[DFT-r2SCAN] amorphous InGaO_x (In/Ga = 1/1), In atom (bonded to 4 O and 1 H; to 5 O without the defect; 1.92 Å from the defect) at interstitial H (charge -1; as H on metal; nearest metals Ga at 1.5 Å, In at 1.9 Å, In at 3.1 Å, Ga at 3.2 Å and Ga at 3.2 Å) (remark: such values missed their lab check, which had only other elements; a learned potential made the glass; usually not the lowest form at this charge): C_Q(¹¹⁵In) = -201 MHz, EFG asymmetry parameter η = 0.17
[RPBE on rescaled r2SCAN geometries] W [Pm-3n], H trapped at a vacancy, the lowest of the inequivalent W sites (remark: not checked against measurements): log₁₀ c_v for 50% H trapping at 100 °C (c_v in vacancies per host atom) = -12.8, log₁₀ c_v for 50% H trapping at 400 °C (c_v in vacancies per host atom) = -7.1, log₁₀ c_v for 50% H trapping at 800 °C (c_v in vacancies per host atom) = -4.4
[ωB97M-V//ωB97X-D3(BJ)] exchange reaction WCl6(g) + AlH(CH3)2(g) → WHCl5(g) + Al(CH3)2Cl(g): transmission coefficient κ (Eckart tunneling, highest TS, 100 °C) = 1, transmission coefficient κ (Eckart tunneling, highest TS, 200 °C) = 1, transmission coefficient κ (Eckart tunneling, highest TS, 300 °C) = 1, transmission coefficient κ (Eckart tunneling, highest TS, 400 °C) = 1
[rev-vdW-DF2//r2SCAN+rVV10] Mo(110) bearing 0.9 terrace F per nm², etch step *MoF2 + *F → MoF3(g) (the Mo is an adatom, and takes F from the terrace), 1.12 nm² surface cell (remark: not checked against measurements; a structure isn't fully relaxed; its electronic state is in doubt): barrier for the reverse step, starting from the adsorbed products = 0.03 eV
[RPBE on rescaled rev-vdW-DF2 geometries] substitutional B at a lattice site 2.2 Å below the stepped Ir(211) surface, structural relaxation displaces boron from the site (remark: the same calculation in rev-vdW-DF2 missed its lab check on pure metals; metastable, as the impurity lies over 1 eV lower away from the site): substitutional incorporation energy (B source: gaseous BH3 minus 3/2 H2, Ir sink: crystalline Ir) = 0.05 eV, solute segregation energy (zero at the corresponding site 4.6 Å deep, negative where this site is more stable) = -0.63 eV
[PBEsol on rescaled r2SCAN geometries] MoSi2 (molybdenum silicide) [No. 139], freestanding 0.78-nm-thick (001)-oriented thin film, 6 atomic planes, both surfaces ending in Si 1.29 Å above the adjacent Mo plane as cut: electronic density of states at the Fermi energy, N(E_F) = 0.410 states/(eV atom)
[ωB97X-D3(BJ)] the gas-phase ligand exchange SiF4 + AlCl3 → SiClF3 + AlCl2F: bond length r(Si–F) (reactant 1, reacting bond) = 1.57 Å, first-reactant Mayer bond order for the Si–F bond that undergoes reaction = 1.20, Hirshfeld atomic charge on silicon in reactant 1 = 0.69 e, r(Al-Cl) for the reacting bond of reactant 2 = 2.07 Å, Al–Cl Mayer bond order in the second reactant (reacting bond) = 1.27, Hirshfeld charge on Al in the second reactant = 0.54 e
[DFT-r2SCAN] InGaZnO4 (indium gallium zinc oxide) [No. 10], vacancy–Al defect pair (VIn–AlGa), row-ordered Ga/Zn, charge state -3, at the In site coordinated by 6 O (2.15–2.21 Å) (remark: such values missed their lab check, which had only other elements): initial-state Zn 2p BE shift vs. pristine bulk (one atom, 4.8 Å from defect center) = -0.67 eV